Simulation summary

Ti2LaKO6 [P4/mmm, No. 123], (001) in-plane biaxial strain of +2% by LDA -> volume 11.8 Å³/atom
ScNaO2 [I41/amd, No. 141], at a pressure of 1.5 GPa by LDA -> computed bandgap energy 3.42 eV
SnHfSr2O6 [Fm-3m, No. 225], at a pressure of 4.5 GPa by r2SCAN -> volume 13.3 Å³/atom
ordered Zn0.5Cd0.5SnO3 [R3, No. 146] by HSE06@PBE -> computed minimum direct band gap 2.755 eV